Calculated properties

Sc5MgAl3 in P63/mcm
functional: r²SCAN
11 component of the elastic stiffness tensor in Voigt notation: 149 GPa
12 component of the elastic stiffness tensor in Voigt notation: 50.6 GPa
13 component of the elastic stiffness tensor in Voigt notation: 22.4 GPa
33 component of the elastic stiffness tensor in Voigt notation: 152 GPa
44 component of the elastic stiffness tensor in Voigt notation: 50.0 GPa